Computed values

[transition-state theory on HSE06-D3(BJ)//r2SCAN+rVV10] amorphous HfO2 with 6.7 OH per nm², reaction C5H13O3Si* + H2 → C5H14O3Si + H* at a full inhibitor layer of trimethoxy(propyl)silane (bound by Si(nPr)(OMe)3 + H* → SiC5H13O2* + CH4O; 2.5 per nm²), 1.19 nm² cell, gas at 10 Pa (remark: r2SCAN+rVV10 missed its lab check on layers' densities and losses; one patch of a glass that a learned potential made; the reference surface relaxed to a lower form; with estimated vibrations): activation energy from the local Arrhenius slope for gaseous product desorption at 250 °C = 1.04 eV, common logarithm of k_des in s⁻¹ for the volatile product at 250 °C = 11.3
[transition-state theory on rev-vdW-DF2//r2SCAN+rVV10] a-Si3N4 with 4.3 NH2/nm² and 4.3 NH/nm², reaction N-H* + TaCl5 → N-TaCl4* + HCl, A = 1.16 nm², P = 10 Pa (remark: not checked against measurements; its edge-sharing tetrahedra may be unusually reactive; one patch of a glass that a learned potential made; the adsorbed by-product has given its proton to another atom; the slab has a lower form): activation energy from the local Arrhenius slope for gaseous product desorption at 250 °C = 0.67 eV, common logarithm of k_des in s⁻¹ for the volatile product at 250 °C = 9.7
[transition-state theory on HSE06-D3(BJ)//r2SCAN+rVV10] amorphous SiO2 surface with an OH density of 4.1 nm⁻², reaction O-H* + Zr(NMe2)4 → O-Zr(NMe2)3* + HNMe2 (with further changes of bonds; Zr(NMe2)4 = tetrakis(dimethylamido)zirconium), A = 1.45 nm², P = 10 Pa (remark: not checked against measurements; an upper limit; one patch of a glass that a learned potential made; other bonds change too; the slab has a lower form): activation energy from the local Arrhenius slope for gaseous product desorption at 250 °C = 1.06 eV, common logarithm of k_des in s⁻¹ for the volatile product at 250 °C = 7.2
[transition-state theory on rev-vdW-DF2//r2SCAN+rVV10] Cu(100), with half a layer of Cl in fourfold hollows (c(2×2)), reaction Cl* + H2 → H* + HCl, A = 1.01 nm², P = 10 Pa (remark: not checked against measurements): activation energy from the local Arrhenius slope for gaseous product desorption at 250 °C = 0.07 eV, common logarithm of k_des in s⁻¹ for the volatile product at 250 °C = 12.1
[transition-state theory on rev-vdW-DF2//r2SCAN+rVV10] amorphous TiO2 surface with an OH density of 4.1 nm⁻², reaction O-H* + Ru(EtCp)(NC4H4) → O-Ru(EtCp)* + pyrrole (Ru(EtCp)(NC4H4) = (ethylcyclopentadienyl)(pyrrolyl)ruthenium), A = 1.46 nm², P = 10 Pa (remark: not checked against measurements; one patch of a glass that a learned potential made; with estimated vibrations): activation energy from the local Arrhenius slope for gaseous product desorption at 250 °C = 0.74 eV, common logarithm of k_des in s⁻¹ for the volatile product at 250 °C = 9.1
[transition-state theory on rev-vdW-DF2//r2SCAN+rVV10] Cu2O(100) surface bearing 5.6 bridging OH groups per nm², representing the native oxide of copper, reaction OH* + aniline → NHPh* + H2O, A = 1.43 nm², P = 10 Pa (remark: not checked against measurements): activation energy from the local Arrhenius slope for gaseous product desorption at 250 °C = 0.38 eV, common logarithm of k_des in s⁻¹ for the volatile product at 250 °C = 11.9
[transition-state theory on rev-vdW-DF2//r2SCAN+rVV10] amorphous Ta2O5 surface with an OH density of 4.7 nm⁻², reaction O-H* + HfCl4 → O-HfCl3* + HCl at a full inhibitor layer of butanethiol (bound by BuSH + OH* → C4H9S* + H2O; 3.1 per nm²), less one molecule per cell,, A = 1.27 nm², P = 10 Pa (remark: not checked against measurements; one patch of a glass that a learned potential made; the separated products may be too high; the slab has a lower form; with estimated vibrations): activation energy from the local Arrhenius slope for gaseous product desorption at 250 °C = 0.27 eV, common logarithm of k_des in s⁻¹ for the volatile product at 250 °C = 12.9
[transition-state theory on optB88-vdW//r2SCAN+rVV10] amorphous InGaZnO4 surface with an OH density of 6.9 nm⁻², reaction [C4H9S]* + HfCl4 → Cl* + [C4H9S]HfCl3 at a full inhibitor layer of butanethiol (bound by BuSH + OH* → C4H9S* + H2O; 5.2 per nm²), A = 1.16 nm², P = 10 Pa (remark: not checked against measurements; in the adsorbed product the ligand only bridges to the surface; one patch of a glass that a learned potential made; the separated products may be too high; the slab has a lower form; with estimated vibrations): activation energy from the local Arrhenius slope for gaseous product desorption at 250 °C = 1.51 eV, common logarithm of k_des in s⁻¹ for the volatile product at 250 °C = 7.0
[transition-state theory on optB88-vdW//r2SCAN+rVV10] AlN(0001) with a mixed 3:1 NH2:NH3 termination, one group on every top Al atom, reaction Mo(cht)(CO)3 → Mo(cht)(CO)2* + CO (Mo(cht)(CO)3 = tricarbonyl(cycloheptatriene)molybdenum), A = 1.00 nm², P = 10 Pa (remark: not checked against measurements; the polar slab has an unscreened field): activation energy from the local Arrhenius slope for gaseous product desorption at 250 °C = 0.18 eV, common logarithm of k_des in s⁻¹ for the volatile product at 250 °C = 11.9
[transition-state theory on r2SCAN+rVV10] Ru(0001) surface covered by disordered RuO2 with 3.8 OH/nm² (Ru native-oxide model), reaction O-H* + MoF6 → O-MoF5* + HF, A = 1.57 nm², P = 10 Pa (remark: not checked against measurements; one patch of a glass that a learned potential made; the reference surface relaxed to a lower form): activation energy from the local Arrhenius slope for gaseous product desorption at 250 °C = 0.63 eV, lg(A/s⁻¹), desorption of the gaseous product, T = 250 °C = 15.8, common logarithm of k_des in s⁻¹ for the volatile product at 250 °C = 9.7
[transition-state theory on HSE06-D3(BJ)//r2SCAN+rVV10] amorphous Al2O3 with 7.2 OH per nm², reaction [C8H17S]* + MoO2Cl2 → Cl* + [C8H17S]MoO2Cl at a full inhibitor layer of 1-octanethiol (bound by OctSH + OH* → C8H17S* + H2O; 4.5 per nm²), less one molecule per cell,, 1.11 nm² cell, gas at 10 Pa (remark: not checked against measurements; one patch of a glass that a learned potential made; the slab has a lower form; with estimated vibrations): activation energy from the local Arrhenius slope for gaseous product desorption at 400 °C = 1.29 eV, common logarithm of k_des in s⁻¹ for the volatile product at 400 °C = 9.7
[transition-state theory on rev-vdW-DF2//r2SCAN+rVV10] hydroxylated monoclinic ZrO2(-111) with 4.5 bridging OH nm⁻², reaction O-H* + HfCl4 → O-HfCl3* + HCl at a full inhibitor layer of trimethoxy(propyl)silane (bound by Si(nPr)(OMe)3 + H* → SiC5H13O2* + CH4O; 2.3 per nm²), less one molecule per cell,, A = 1.33 nm², P = 10 Pa (remark: not checked against measurements; with estimated vibrations): activation energy from the local Arrhenius slope for gaseous product desorption at 250 °C = 0.35 eV, common logarithm of k_des in s⁻¹ for the volatile product at 250 °C = 11.8
[transition-state theory on rev-vdW-DF2//r2SCAN+rVV10] hydroxylated wurtzite ZnO(0001), with 5.6 bridging OH per nm², reaction OH* + aniline → NHPh* + H2O, 1.08 nm² cell, gas at 10 Pa (remark: not checked against measurements; the polar slab has an unscreened field): activation energy from the local Arrhenius slope for gaseous product desorption at 250 °C = 0.87 eV, common logarithm of k_des in s⁻¹ for the volatile product at 250 °C = 8.1